{"formula": "dissociative electron attachment to gas-phase VO(OH)2 forming OH⁻ and VO(OH)", "xc": "CCSD(T)//ωB97X-D3(BJ)", "remark": "not checked against measurements; some of this molecule's thresholds have a large triples correction", "thermochemical reaction threshold ΔE(0 K) [eV]": 3.21}
{"formula": "Pca2₁ HfO2", "case": "(111) film, biaxial strain ε = -2%, uniform switching, oxygen passing through the cation planes via the Pbcm structure", "xc": "r²SCAN+rVV10", "remark": "not checked against measurements", "polarization reversal barrier [meV per formula unit]": 151.6, "Ps = ΔP/2 along the c axis [μC/cm²]": 66.3, "spontaneous polarization along the film normal [μC/cm²]": 39.6}